Calculated properties

* ordered Cd0.5Zn0.5S in #156, +2% biaxial strain in (0001), no Poisson relaxation: DFT-PBEsol energy relative to the unstrained structure 6.867 meV per atom, avg. in-plane stress (+ = tension) 2.715 GPa